Simulation summary

When cubic scandium rhodium hydride ScRhH$_3$ [#221] is calculated with r2SCAN, the density is 5.74 g/cm³, the formation energy with respect to competing phases is 105 meV atom⁻¹, the energy of cohesion is 3.82 eV per atom and the density of states at the Fermi level is 0.42 per eV per atom.